DFT results

* tetragonal Fe$_{2}$Si$_{3}$ in P$\bar{4}$c2: r²SCAN theoretical band gap 0.26 eV
* NiPt3Si4 in P21/m: r²SCAN states at the Fermi level per eV per atom of its element (Ni 3d) 0.39, states at the Fermi level per eV per atom of its element (Pt 5d) 0.17, states at the Fermi level per eV per atom of its element (Si 3p) 0.18
* rhombohedral MoLa$_{6}$O$_{12}$ in R$\bar{3}$: r²SCAN distance to the next valence band 0.00 eV
* monoclinic GdBa$_{2}$Cl$_{7}$ in P2$_{1}$/c: r2SCAN+rVV10 elastic constant (C46) 1.7 GPa
* C4H4O3N2 in P-1: r2SCAN+rVV10 mean Bader charge (C) 1.13 e, mean Bader charge (H) 0.47 e, mean Bader charge (O) -1.24 e, mean Bader charge (N) -1.35 e
* tetragonal GaMg$_{2}$BaGe in I4mm: r²SCAN plasma frequency 3.73 eV, rms Fermi velocity 6.71 ×10⁵ m/s, resistivity times mean free path 24.6 ×10⁻¹⁶ Ω m², lowest plasma frequency 2.77 eV, highest plasma frequency 4.12 eV, resistivity times mean free path along best axis 21.0 ×10⁻¹⁶ Ω m²
* rhombohedral PtSr$_{6}$Ba$_{3}$ in R$\bar{3}$m: r²SCAN net moment 0.14 μB/atom
* trigonal Al$_{8}$LaCa$_{3}$ in P3m1: r²SCAN reflectance (450 nm) 61 %, reflectance (550 nm) 61 %, reflectance (633 nm) 61 %, reflectance (650 nm) 61 %
* monoclinic BiPbNaO$_{3}$ in P2$_{1}$/m: r2SCAN+rVV10 mean electron mass 0.80 m_e
* tetragonal AgRuAs in P4/nmm: r²SCAN volume 16.9 Å³/atom
* Rb12KO7 in R-3: r2SCAN+rVV10 states at the Fermi level per eV per atom of its element (O 2p) 1.31
* tetragonal Ru$_{2}$Hf$_{3}$Mg in P4/mmm: r²SCAN states at the Fermi level per eV per atom of its element (Hf 5d) 0.31, states at the Fermi level per eV per atom of its element (Ru 4d) 0.11